Simulation summary

## rubidium arsenide (Rb2As3) (Fmmm), neutral As self-interstitial, 30-atom supercell, As-rich conditions
MACE-MPA-0 (machine-learned potential) results
E_f: 0.74 eV

## calcium bismuth zirconium oxide (CaBi2ZrO6) (R3), neutral Ca self-interstitial, 30-site supercell, all Δμ = 0 relative to the elemental phases
AM05 results
remark: doubtful: it includes the strain energy of another functional's geometry
E_f: -0.36 eV